{"formula": "orthorhombic Mg₂PtAg", "sg": "Cmmm, no. 65", "xc": "r²SCAN+SOC", "volume per atom [A^3/atom]": 17}
{"formula": "tetragonal HfTiAg", "sg": "P4/nmm, no. 129", "xc": "PBEsol", "formation enthalpy [eV/atom]": -0.1}